{"formula": "Ba2Pt9B6", "sg": "P6/mmm, #191", "xc": "r²SCAN", "formation energy per atom [eV atom⁻¹]": -0.5}
{"formula": "Rb2BaSnF6", "sg": "R3, #146", "xc": "r²SCAN", "formation energy per atom [eV atom⁻¹]": -3.1}